Calculated properties

| compound | system | theory | remark | harmonic free energy of adsorption at 10 Pa (200 °C) [eV] | harmonic free energy of adsorption at 10 Pa (300 °C) [eV] | harmonic free energy of adsorption at 10 Pa (400 °C) [eV] |
|---|---|---|---|---|---|---|
| Ru(C6H6)(chd) adsorbed on Ru(0001) | chd: 1,3-cyclohexadiene | r²SCAN+rVV10//rev-vdW-DF2 | the same calculation in rev-vdW-DF2 missed its lab check on binding energies | -0.84 | -0.57 | -0.30 |
| MoF3 adsorbed on Mo(111) | - | RPBE//rev-vdW-DF2 | the same calculation in rev-vdW-DF2 missed its lab check on binding energies | -3.51 | -3.23 | -2.94 |